{"compound": "Mg5Zn2In", "space_group": "Fmmm", "system": "neutral O interstitial, 32-atom cell", "method": "TM", "density of states within about 0.4 eV of the Fermi level [states/eV per atom]": 0.376}
{"compound": "Ga2In2Se3Te", "space_group": "#156", "system": "neutral Ga-on-In antisite defect (site 1 of 4), 48 atoms per supercell, pure elements as reference", "method": "DFT (LDA)", "remark": "doubtful: it includes the strain energy of another functional's geometry", "formation energy [eV]": -0.08}
{"compound": "TaBiO4", "space_group": "#2", "system": "Zn substituting for Bi (site 2 of 2), site fraction 1/4", "method": "WC", "remark": "doubtful: it includes the strain energy of another functional's geometry", "substitution energy [eV]": 2.02}
{"compound": "SnZrHfSe6", "space_group": "#146", "method": "HSE06+D3", "calculated band gap [eV]": 0.81}
{"compound": "Pd2Ca4N(100) slab", "space_group": "#139", "system": "7.0 Å slab", "method": "HSE03", "calculated band gap [eV]": 0.00}
{"compound": "Hg4MgSeTe4", "space_group": "#44", "system": "neutral Te vacancy (site 3 of 4), 30 atoms per supercell", "method": "M06-SX", "calculated widest gap near the Fermi level [eV]": 1.174, "calculated gap between filled and empty levels [eV]": 1.174}
{"compound": "Cr3Ti2TaP3", "space_group": "#38", "method": "DFT-r2SCAN", "bulk modulus [GPa]": 232}
{"compound": "Zn4PdPt3Ba2", "space_group": "#115", "system": "neutral Zn vacancy (site 3 of 3), 30 atoms per supercell", "method": "vdW-DF", "density of states within about 0.4 eV of the Fermi level [states/eV per atom]": 0.300}
{"compound": "Ni2Se3S", "system": "neutral Ni-on-Se antisite defect (site 3 of 3) in a sheet, 36 atoms per supercell", "method": "HISS", "remark": "doubtful: this k-mesh is coarse for a metal", "work function [eV]": 5.70}
{"compound": "Zn3Hg3Se2Te4", "space_group": "#25", "method": "SOGGA", "calculated band gap [eV]": 0.00}
{"compound": "WTi", "space_group": "#59", "system": "neutral Ti vacancy (next to 8 Ti and 6 W), 32 atoms per supercell", "method": "DFT-r2SCAN", "mean outward shift of the defect site's first shell of neighbours [Å]": -0.111, "largest shift of a host atom [Å]": 0.778}
{"compound": "Al3CrLa3Ge2", "space_group": "#189", "method": "DFT-PBEsol", "remark": "without LO-TO splitting", "highest zone-center phonon frequency [cm⁻¹]": 264}
{"compound": "SnPb5Se4S2", "space_group": "#10", "method": "DFT-HSE06", "energy of mixing from Pb5SnS6 and Pb5SnSe6 in the P2/m structure [meV/atom]": 9.838}
{"compound": "Al2BaSi2(101) slab", "space_group": "#139", "system": "16.0 Å slab", "method": "DFT-HSE06", "calculated band gap [eV]": 0.00}
{"compound": "Mg8LaAg4", "space_group": "I4/mmm", "method": "DFT-r2SCAN", "density of states within about 0.4 eV of the Fermi level [states/eV per atom]": 0.500}
{"compound": "CoMoNb2", "space_group": "#225", "method": "DFT-PBEsol", "lowest optical phonon at the zone centre (negative if imaginary) [cm⁻¹]": 188.2}
{"compound": "Ti2PbO5(100) slab", "space_group": "#59", "system": "5.6 Å slab", "method": "DFT-r2SCAN", "calculated band gap [eV]": 3.00}
{"compound": "IrAsTe(001) slab", "space_group": "#198", "system": "6.2 Å slab", "method": "BLYP", "electron affinity [eV]": 4.04}
{"compound": "Ti2V5W5", "space_group": "P3m1", "system": "Ta substituting for V (next to 2 Ti, 3 V and 9 W), 1 in 15", "method": "vdW-DF3-opt1", "remark": "doubtful: it includes the strain energy of another functional's geometry", "substitution energy [eV]": 0.10}
{"compound": "GaInSeTe", "space_group": "#160", "system": "neutral Ga vacancy (next to 1 In and 3 Se), 32 atoms per supercell", "method": "vdW-DF-C09", "remark": "doubtful: the moment doesn't fit the electron count, so bands are partly filled on this k-mesh", "net spin moment of the cell [μB]": 0.673, "largest spin moment on one atom [μB]": 0.087}
{"compound": "Ni2CoTa", "space_group": "#119", "method": "DFT-PBEsol", "volume [Å³ per atom]": 11.8}
{"compound": "InMg7", "space_group": "#12", "system": "neutral Mg vacancy (next to 2 In and 10 Mg), 32-atom cell, In-rich growth conditions", "method": "DFT-r2SCAN", "formation energy [eV]": 0.75}
{"compound": "Ag8Sb(110) slab", "space_group": "#139", "system": "12.3 Å slab", "method": "DFT-PBEsol", "surface energy [J/m²]": 1.20}
{"compound": "TaGeSb(100) slab", "space_group": "#129", "system": "5.6 Å slab", "method": "DFT-PBEsol", "surface energy [J/m²]": 1.77}
{"compound": "Heusler FeCo2Si", "system": "Sn substituting for Fe, x_Sn = 12.5%", "method": "DFT-PBEsol", "lattice constant a [Å]": 5.596, "mean distance from the doped site to its 8 nearest neighbours [Å]": 2.495, "change in volume per atom [%]": 2.533}
{"compound": "NbNi2Zn3", "space_group": "P4/mmm", "system": "(110) surface, 8.1 Å film", "method": "r2SCAN-L", "density of states within about 0.2 eV of the Fermi level [states/eV per atom]": 0.600}
{"compound": "Al3Ag2La", "space_group": "#191", "system": "Hf substituting for La, site fraction 1/9", "method": "DFT-HSE06", "density of states within about 0.4 eV of the Fermi level [states/eV per atom]": 0.242}
{"compound": "Co2Zr2TiHfSi4", "space_group": "#21", "method": "DFT-HSE06", "net magnetic moment [μB per atom]": 0.36}
{"compound": "Sc5BiSe4", "space_group": "Immm", "system": "(001) surface, 9.7 Å film", "method": "DFT-r2SCAN", "calculated band gap [eV]": 0.00}
{"compound": "Ni5Mo(10-10) slab", "space_group": "#189", "system": "3.8 Å slab", "method": "PET-OMat-S (machine-learned potential)", "surface energy [J/m²]": 2.48}
{"compound": "Ti", "space_group": "#191", "system": "substitutional Al atom (14-fold site), site fraction 1/36", "method": "SOGGA11", "density of states within about 0.4 eV of the Fermi level [states/eV per atom]": 1.139}
{"compound": "AlGaN2(010) slab", "space_group": "#8", "system": "4.7 Å slab", "method": "HSE06@PBE", "calculated smallest direct gap [eV]": 2.846}